| crystal | symmetry | functional | ΔHf [eV/atom] |
|---|---|---|---|
| Au5La | P6/mmm, No. 191 | optB88-vdW | -0.4 |